{"compound": "amorphous phase of In-Ga-Zn-O with 4:1:1 cation stoichiometry", "system": "O atom (bonded to 3 In; 2.72 Å from the defect) at interstitial H (charge +1; as a hydroxyl; nearest metals In at 2.4 Å, In at 2.6 Å, In at 2.7 Å, Ga at 2.8 Å and Ga at 2.8 Å)", "method": "r2SCAN", "remark": "not checked against measurements; a learned potential made the glass; includes a lasting rearrangement of the glass; without the cell's charged background, about 0.2 eV higher per unit of positive charge; with the core hole its sign may differ", "O 1s binding energy shift in the initial-state approximation, relative to the O mean in the pristine film [eV]": -0.32, "ΔE_B(O 1s, initial state) with respect to the same site in the defect-free cell [eV]": 0.09}
{"compound": "amorphous phase of In-Ga-Zn-O with 1:4:1 cation stoichiometry", "system": "O atom (bonded to 3 Ga; 3.36 Å from the defect) at an O vacancy with one H 2.0 Å away (charge -1; as H on metal; the missing O was bonded to 1 In and 2 Ga; the metals nearest to the vacant site are Ga at 1.5 Å, In at 1.6 Å, Ga at 2.3 Å, Ga at 3.3 Å and Zn at 3.6 Å)", "method": "r2SCAN", "remark": "not checked against measurements; a learned potential made the glass; metals trap two of the electrons, and in HSE06 such forms are almost never as stable as charge +1; without the cell's charged background, about 0.2 eV higher per unit of positive charge; with the core hole its sign may differ", "O 1s binding energy shift in the initial-state approximation, relative to the O mean in the pristine film [eV]": 0.03, "ΔE_B(O 1s, initial state) with respect to the same site in the defect-free cell [eV]": 0.03}